First-principles data

When Ga4AlAs3Sb2 (space group Imm2) (+0.75% biaxial strain in the (100) plane) is calculated with r2SCAN meta-GGA, the energy relative to the unstrained cell is 1.151 meV/atom and the mean in-plane stress, positive in tension is 1.042 GPa. We ran Tersoff (force field) on zinc-blende Si0.5Ge0.5 (-3.6% strain along the [001] axis, no transverse cell relaxation) and found that its energy relative to the unstrained cell is 12.65 meV/atom and its uniaxial stress, positive in tension is -5.371 GPa. We ran rVV10 on C11H17NO3 (space group P1) (-0.75% [001] uniaxial strain) and found that its energy relative to the unstrained cell is -0.021 meV/atom and its uniaxial stress, positive in tension is -0.142 GPa. We ran rev-vdW-DF2 on HfTe5 (space group Cmcm) (-4.5% strain along the [100] axis, no transverse cell relaxation) (remark: doubtful) and found that its energy relative to the unstrained cell is 17.00 meV/atom.